DFT results

When the second reaction intermediate (IM2) in the aqueous-phase Ta–O scission of the Ta2O5 model cluster TaO(OH)2-OTaO(OH)2 by H3PO4 (2 further explicit waters, etchant at 1 mol/L, a path on which the metal first binds the new group; at this point: with the bond whole and a new group other than water on the metal) is calculated with ωB97M-V/SMD//B3LYP-D4, the Ta-O Wiberg bond order (bond to the leaving group) is 0.72, the intrinsic atomic orbital charge on the central Ta is 2.00 e and the intrinsic atomic orbital charge on the leaving O is -0.79 e.